Computed values

When a Zn atom (bonded to 5 O; 1.84 Å from the defect) at an O vacancy (charge 0; the missing O was bonded to 1 In and 3 Zn; nearest metals In at 1.7 Å, Zn at 1.8 Å, Zn at 1.9 Å, Zn at 2.3 Å and Zn at 3.4 Å) in amorphous In-Zn oxide (In:Zn = 1:3) is calculated with r2SCAN (remark: such values missed their lab check; a learned potential made the glass), the ⁶⁷Zn quadrupolar coupling constant C_Q is 10.1 MHz and the η<sub>Q</sub> is 0.43.
When the model's 60 Ga atoms bonded to four N in the GaN in a stack of Al<sub>2</sub>O<sub>3</sub>-covered GaN(0001) is calculated with PBEsol on HSE06 geometries (remark: atoms' shifts narrowly missed their lab check; one small model of the interface; the glass has partly ordered), the mean initial-state Ga 2p core-level shift (CLS), referenced to the average BE inside the GaN is 0.02 eV, the initial-state Ga 2p XPS shift (minimum, referenced to the average peak position inside the GaN) is -0.11 eV and the maximum initial-state chemical shift of the Ga 2p binding energy from its average inside the GaN is 0.23 eV.
We ran PBEsol ΔSCF on r²SCAN+rVV10 geometries on a surface Co atom (bonded to 9 Co, and to 2 C of the adsorbate; 0.1 Å above the adsorbate-free surface's top heavy atom) beside intact adsorbed aniline on bare Co(0001) (coverage 1.19 per nm²) (remark: its lab check passed, but had no case like this; about the mean of a spin-split line) and found that its E<sub>B</sub>(Co 2p3/2) − E<sub>B</sub>(substrate Co 2p3/2) is -0.14 eV.
When an isolated pair of neutral Si and Ar atoms (lowest electronic state found, relative to the separate atoms) is calculated with scalar-relativistic MP2 (remark: not checked against measurements), the interaction energy at a separation of 0.15 Å is 9125.8 eV, the interaction energy at a separation of 0.2 Å is 5266.4 eV, the interaction energy at a separation of 0.25 Å is 3311.7 eV, the interaction energy at a separation of 0.3 Å is 2248.4 eV, the interaction energy at a separation of 0.35 Å is 1632.0 eV and the interaction energy at a separation of 0.4 Å is 1193.4 eV.
When HfO<sub>2</sub> (polar orthorhombic, No. 29) doped with Lu and Ta on 6.25% and 6.25% of the cation sites respectively (unstressed, disorder represented by a single Hf<sub>28</sub>Lu<sub>2</sub>Ta<sub>2</sub>O<sub>64</sub> quasirandom cell) is calculated with r²SCAN+rVV10, the mean Lu charge state from Bader partitioning, positive for electron loss is 2.22 e, the mean Hf charge state from Bader partitioning, positive for electron loss is 2.73 e, the mean Ta charge state from Bader partitioning, positive for electron loss is 3.04 e and the mean O charge state from Bader partitioning, positive for electron loss is -1.36 e.
We ran r2SCAN on an In atom (bonded to 5 O; 3.73 Å from the defect) at an O vacancy (charge 0; the missing O was bonded to 2 In and 1 Ga; nearest metals In at 1.7 Å, In at 1.8 Å, Ga at 2.2 Å, Ga at 2.9 Å and In at 3.4 Å) in amorphous InGaZnO<sub>4</sub> with a low mass density of 5.24 g cm⁻³ (remark: not checked against measurements; a learned potential made the glass; with the core hole its sign may differ) and found that its In 1s binding energy shift without final-state effects, relative to the In average in the defect-free film is 0.08 eV and its In 1s BE shift (initial state only, same atom, defective minus pristine) is -0.25 eV.
We ran r²SCAN+rVV10 on Ti(0001)-supported Ta5 cluster (unreacted with the surface) (remark: this method missed its lab check; the slab's magnetism may be an artefact) and found that its energy of the heaped or upright form less the flat-lying form is 1.29 eV.
We ran r2SCAN on carbon (space group Fd-3m) (under uniaxial compression along [111], all other stress components relaxed) and found that its C–C distance for the most elongated neighbor pair under 22% compressive strain is 1.526 Å, its C–C distance for the most elongated neighbor pair under 24% compressive strain is 1.532 Å, its C–C distance for the most elongated neighbor pair under 26% compressive strain is 1.544 Å, its C–C distance for the most elongated neighbor pair under 27.2% compressive strain is 1.561 Å, its C–C distance for the most elongated neighbor pair under 27.7% compressive strain is 1.568 Å and its C–C distance for the most elongated neighbor pair under 28% compressive strain is 1.574 Å.
We ran LAK on r²SCAN geometries on an O atom (bonded to 4 In at 2.11 to 2.19 Å) in amorphous In-Ga-O with In:Ga = 3:1 (quenched structure 4, no defects) (remark: such values missed their lab check; a learned potential made the glass) and found that its ¹⁷O quadrupolar coupling constant C_Q is -1.12 MHz.
When MoNi3 (space group Pmmn) ((010) top surface, current along [100], single crystal with fully diffuse surfaces, with the a axis shorter than b) is calculated with r²SCAN + a Boltzmann size-effect model (remark: not checked against measurements; its bulk resistivity comes from a calculation that missed its lab check), the resistivity at 295 K for a film thickness of 5 nm is 84.9 uOhm cm, the resistivity at 295 K for a film thickness of 10 nm is 63.1 uOhm cm and the resistivity at 295 K for a film thickness of 20 nm is 52.7 uOhm cm.
When the reaction CH2* → CH* + H* on Si-terminated PtSi(011) (axes b < a < c) is calculated with rev-vdW-DF2, the breaking C-H bond distance at the TS is 1.88 Å, the abs(ν<sub>imag</sub>) at the TS, rigid slab is 938 cm⁻¹, the q<sub>Bader</sub>(ads) at the TS is -1.37 e and the ZPE(TS) − ZPE(reactant state) is -0.17 eV.
We ran RPBE//rev-vdW-DF2 on the reaction CHC* + O* → C2* + OH* on Ni(111) (remark: not checked against measurements) and found that its reaction energy with each species adsorbed separately is 0.75 eV.
We ran r²SCAN+rVV10 on an N atom (bonded to 2 C and Hf, and to Si of the surface; one of 3 alike) of intact adsorbed Hf(NMe2)4 on β-Si<sub>3</sub>N<sub>4</sub> (0001) surface without adsorbates (adsorption density 0.67 nm⁻²) (remark: the surface is metastable, as it has a lower form; partly dissociated, with a bond stretched by over 18%) and found that its r(N-C) is 1.49 Å, its r(N-Hf) is 2.48 Å, its length of the N-Si bond to the substrate is 1.80 Å and its vertical distance above the highest heavy atom of the adsorbate-free surface is 1.4 Å.
We ran HSE06 (relaxed in HSE06) on fluorine substituting for oxygen in amorphous Ga<sub>2</sub>O<sub>3</sub> (in place of an O atom that had three Ga neighbors at 1.86, 1.86 and 1.91 Å, Fermi level at the bottom of the conduction band, with 1/2 F<sub>2</sub> and 1/2 O<sub>2</sub> as references) (remark: a learned potential made the glass; not checked against measurements; one site in one model) and found that its ΔE<sub>f</sub> (charge +1) is 0.90 eV.
We ran B2GP-PLYP-D3(BJ)//ωB97X-D3(BJ) on the gas-phase dissociative electron attachment e⁻ + MoCl4(NMe2) → MoCl4⁻ + NMe2 (remark: not checked against measurements; spin-contaminated) and found that its thermodynamic threshold (T = 0 K) is -0.79 eV.
When a free-standing 0.62 nm diameter [110] nanowire of copper dialuminide (space group I4/mcm) (modeled as a periodic Al<sub>12</sub>Cu<sub>6</sub> cell of 18 atoms) is calculated with RPBE on rescaled r²SCAN geometries (remark: run without spin, though it may be magnetic), the Fermi-level DOS per atom is 0.646 states/(eV atom).
We ran DD-RSH-CAM on Cr substituting for Ge (CrGe) in quartz-type germanium dioxide and found that its closest chromium–oxygen distance, charge state -1 is 1.84 Å and its distance of the Cr atom from the lattice site, charge -1 is 0.17 Å.
We ran B2GP-PLYP-D3(BJ)//ωB97X-D3(BJ) on dissociative electron capture by Mo(OH)<sub>2</sub> in the gas phase giving Mo(OH) + OH⁻ (remark: not checked against measurements) and found that its thermodynamic threshold (T = 0 K) is 2.60 eV.
We ran ωB97X-D3(BJ) on gaseous TiF(NH2)⁺ (doublet, cation of: amidofluorotitanium) and found that its internuclear separation R(Ti–F) is 1.734 Å, its internuclear separation R(Ti–N) is 1.834 Å and its fluorine–titanium–nitrogen angle is 124 deg.
When gaseous SnF4(SMe2)⁻ (doublet, anion of: (dimethyl sulfide)tetrafluorotin) is calculated with ωB97X-D3(BJ), the highest Hirshfeld atomic spin density on any F atom is 0.13 and the Hirshfeld spin population on the dimethyl sulfide ligand is 0.08.
When gaseous SnCl3(dmae) (name: trichloro(2-dimethylaminoethoxo)tin) is calculated with ωB97M-V//ωB97X-D3(BJ), the ΔE<sub>relax</sub> (cation, neutral geometry → rearranged cation geometry) is -1.86 eV and the energy change of the anion on relaxation from the neutral geometry is -1.37 eV.
When the reaction [C4H7O2]* + HfCl4 → Cl* + [C4H7O2]HfCl3 at a full inhibitor layer of butanoic acid (bound by nPrCOOH + OH* → C4H7O2* + H2O; 3.4 per nm²), less one molecule per cell, on OH-terminated amorphous SiO<sub>2</sub> (4.1 OH nm⁻²) (10 Pa gas pressure, 1.45 nm² cell) is calculated with transition-state theory on optB88-vdW//r²SCAN+rVV10 (remark: not checked against measurements; a higher saddle may lie on the way; an unconfirmed saddle; one patch of a glass that a learned potential made; the slab has a lower form; with estimated vibrations), the log10 of the first-order rate constant for reaction of the adsorbed species, in s⁻¹, at 250 °C is -4.8.
When the gas-phase dissociation GaCl2(OSiMe3)⁻ → GaCl(OSiMe3)⁻ + Cl is calculated with ωB97M-V//ωB97X-D3(BJ) (remark: not checked against measurements), the dissociation energy D_0 is 2.94 eV.
We ran B3LYP-D4/C-PCM on the second transition state in the aqueous cleavage of the Si-O bond of Si(OH)3-OSn(OH)3 (a cluster model of a silicate of Sn) by acid hydrolysis with H3O⁺ (3 further explicit waters, etchant at 1 mol/L, associative path; at this point: H transfer) and found that its d(Si–O) for the bond to the leaving group is 1.751 Å and its imaginary frequency magnitude is 583 cm⁻¹.